B3LYP-D4/C-PCM with 12 explicit outer waters gives the aqueous species Pt(C2H3N3)(H2O)3²⁺ (square planar, singlet, ligand bound by 1 ring N, protonated at ring N; ligand, in any protonation state: 1,2,4-triazole) a mean coordination bond length ⟨Pt–N(ring)⟩ of 1.992 Å, an average Pt–OH₂ bond length of 2.046 Å, a number of hydrogen bonds donated to outer-sphere water molecules of 6 and a number of H-bonds accepted from outer-shell waters of 1.